First-principles data

compound  symmetry  system  method  remark  result
cubic CrSbSe  P2$_1$3, cubic  -  r²SCAN  -  net magnetic moment 1.00 μB per atom
Ir7NiSn4  C2/m  -  HSE  -  density of states within about 0.4 eV of the Fermi level 0.418 states/eV per atom
tetragonal Al$_3$Ag  P4/nmm, tetragonal  (1 1 0) surface, 4.1 Å thin film  r²SCAN+SOC  -  calculated band gap 0.00 eV
tetragonal AgAu$_6$V  P4/mmm, tetragonal  -  GGA-PBEsol  -  density of states within about 0.4 eV of the Fermi level 0.720 states/eV per atom; largest spin moment on one atom 2.462 μB
F6 K3 Zn1  I4/m  Ba-for-K substitution (8-fold site), 1/9 substitution  r²SCAN  -  lattice constant a 6.045 Å; lattice constant c 8.948 Å; mean distance from the doped site to its 8 nearest neighbours 2.813 Å; change in volume per atom 1.029 %
orthorhombic AlGaNP  Pmc2$_1$, orthorhombic  (1 1 0) surface, 15.2 Å thin film  GGA-PBEsol  -  ionization potential 5.19 eV
triclinic ZrHf$_3$S$_3$Se$_5$  P1, triclinic  chlorine dopant on a selenium site ($\mathrm{Cl_{Se}}$) (site 1 of 5), sublattice concentration 1/10  B3LYP  doubtful  net spin moment of the cell 0.499 μB; largest spin moment on one atom 0.089 μB
TiHf$_3$S$_5$Se$_3$  -  neutral selenium vacancy ($\mathrm{V_{Se}}$) (site 3 of 3) in a sheet, 36-site supercell  r²SCAN  doubtful  net spin moment of the cell 2 μB
tetragonal ZnCu$_6$O$_8$  I4/mmm, tetragonal  selenium dopant on an oxygen site ($\mathrm{Se_{O}}$), sublattice concentration 1/16  WC  doubtful: it includes the strain energy of another functional's geometry  substitution energy 2.78 eV
orthorhombic IrCr  Pmma, orthorhombic  (1 0 0) surface, 12.5 Å thin film  GGA-PBEsol  -  density of states within about 0.2 eV of the Fermi level 0.890 states/eV per atom
orthorhombic Al$_2$In$_4$P$_5$As  Pmm2, orthorhombic  titanium dopant on an aluminum site ($\mathrm{Ti_{Al}}$) (site 1 of 2), sublattice concentration 1/4  HSEsol  doubtful  calculated widest gap near the Fermi level 0.919 eV; net spin moment of the cell 0.999 μB
rhombohedral Ti$_2$Hf$_2$C$_3$N  R$\bar{3}$m, rhombohedral  neutral hafnium vacancy ($\mathrm{V_{Hf}}$), 32-atom cell, μ$_i$ = μ$_i$(pure element)  PET-OMAD-S (machine-learned potential)  -  formation energy 8.55 eV
Sc2Hf2Zr  R-3m  -  MACE-MPA-0 (machine-learned potential)  -  volume 23.2 Å³ per atom
hexagonal Y$_5$Ge$_3$C  P6$_3$/mcm, hexagonal  zinc dopant on a germanium site ($\mathrm{Zn_{Ge}}$), sublattice concentration 1/12  r²SCAN  -  substitution energy 1.20 eV
tetragonal SnRh$_8$  I4/mmm, tetragonal  (1 1 0) surface, 11.5 Å thin film  LDA (VWN)  -  density of states within about 0.2 eV of the Fermi level 1.580 states/eV per atom
ScPd  -  (110) film, about 9 Å thick, with Hf for the outermost Sc  r²SCAN  -  work function 3.10 eV
rhombohedral Cu$_3$Ni$_2$Ru$_2$  R3m, rhombohedral  (11$\bar{2}$0) surface, 3.9 Å thin film  HISS  -  calculated band gap 0.00 eV
orthorhombic SrLi$_2$AsH  Cmcm, orthorhombic  (1 0 0) surface, 4.2 Å thin film  GGA-PBEsol  -  ionization potential 3.49 eV
monoclinic BiCaTeSeBr  C2/m, monoclinic  -  GGA-PBEsol  -  mean electron effective mass 0.23 electron masses
tetragonal Nb$_3$ZrC$_2$N$_2$  P4/mmm, tetragonal  -  GGA-PBEsol  -  formation energy -1.08 eV per atom
AlB3As4  R3m  (11-20) surface, 5.2 Å film  PET-MAD-S 1.6 (machine-learned potential)  -  surface energy 1.03 J/m²
tetragonal IrLaSbO  P4/nmm, tetragonal  -  vdW-DF-C09  -  density of states within about 0.2 eV of the Fermi level 0.333 states/eV per atom
orthorhombic Ga$_2$Ir$_3$La$_3$  Cmcm, orthorhombic  -  r²SCAN+D3(BJ)  -  volume 21.8 Å³ per atom
tetragonal InPd$_2$Zr$_3$  P4/mmm, tetragonal  (1 1 0) surface, 4.4 Å thin film  HSE  -  work function 3.80 eV